{"formula": "K3Lu3Se2S4", "sg": "C2/m", "xc": "PET-MAD-S 1.6 (machine-learned potential)", "Hill-averaged shear modulus G_H [GPa]": 27.93, "Young's modulus (Voigt–Reuss–Hill average) [GPa]": 69.24, "highest Γ-point phonon frequency of the simulation cell [cm⁻¹]": 267.5, "KLuSe₂–KLuS₂ mixing energy (P3̄m1 endmembers as reference) [meV/atom]": 5.307, "polycrystalline Poisson's ratio ν (Hill average)": 0.240, "isotropic aggregate V_P [km/s]": 4.061}
{"formula": "TiPtNiZn", "sg": "I4̄m2, No. 119", "xc": "r2SCAN+rVV10", "remark": "doubtful: it includes the strain energy of another functional's geometry", "formation energy [eV per atom]": -0.7}
{"formula": "Ac₂Lu₂TeS₅", "sg": "Amm2, No. 38", "xc": "r²SCAN", "formation energy [eV per atom]": -2.3}
{"formula": "Ba₄SSe₃", "sg": "P4/mmm, No. 123", "xc": "HSE03", "calculated min. direct gap [eV]": 2.632, "hole conductivity effective mass (directional harmonic mean) [m_0]": 0.528, "Hill-averaged shear modulus G_H [GPa]": 23.21, "Young's modulus (Voigt–Reuss–Hill average) [GPa]": 58.13, "stiffness matrix element C11 [GPa]": 68.23, "stiffness matrix element C12 [GPa]": 33.75}
{"formula": "Te₃Se₅O₁₈", "sg": "R3, No. 146", "xc": "r2SCAN+D3(BJ)", "remark": "doubtful", "hole conductivity effective mass (directional harmonic mean) [m_0]": 3.524}
{"formula": "Na₄HCl₂Br", "sg": "P2/m, No. 10", "xc": "GGA-PBEsol", "shear sound speed (polycrystalline) [km/s]": 2.388, "Debye temperature from elastic constants [K]": 283.4}
{"formula": "MgHg₂Zn₂S₅", "sg": "I4̄m2, No. 119", "xc": "HSE06", "calculated min. direct gap [eV]": 1.694}
{"formula": "In₄GaP₃Sb₂", "sg": "R3m, No. 160", "case": "-0.8% biaxial strain parallel to (112̄0)", "xc": "PET-OMAD-S (machine-learned potential)", "strain energy E_s [meV/atom]": 1.067, "average in-plane stress (σ_xx + σ_yy)/2 (tensile > 0) [GPa]": -0.786}
{"formula": "LaAu₂Zn₂", "sg": "I4/mmm, No. 139", "case": "uniaxial [001] strain of +1.5%, laterally clamped", "xc": "r²SCAN", "lowest zone-center optical phonon frequency (negative if imaginary) [cm⁻¹]": 51.24}
{"formula": "K₃Cu₃P₂", "sg": "R3̄m, No. 166", "xc": "LC-ωPBE+SOC", "calculated min. direct gap [eV]": 6.296}
{"formula": "LiAuH2", "sg": "R-3m", "case": "-1% uniaxial strain along [11-20]", "xc": "LDA", "lowest zone-center optical phonon frequency (negative if imaginary) [cm⁻¹]": 242.3}
{"formula": "Li3TaSSe3", "sg": "R3m", "xc": "r²SCAN", "remark": "without LO-TO splitting", "highest-frequency Γ mode without LO–TO splitting [cm⁻¹]": 450}
{"formula": "TaNbMo₁₀", "sg": "C2/m, No. 12", "xc": "PET-MAD-S 1.6 (machine-learned potential)", "V/N [Å^3/atom]": 16}
{"formula": "Mg₂HfIn", "sg": "P4/mmm, No. 123", "xc": "GGA-PBEsol", "room-temperature resistivity [micro-ohm cm]": 15}
{"formula": "Al₂Rh", "sg": "Pmmm, No. 47", "case": "using the Al₂Cu cell parameters", "xc": "LDA", "N(E) within ~0.2 eV of E_F [states/eV per atom]": 0.334}
{"formula": "Na₄Cd₂S₂TeSe", "sg": "Cm, No. 8", "xc": "DD-PBE0", "calculated bandgap energy [eV]": 2.3}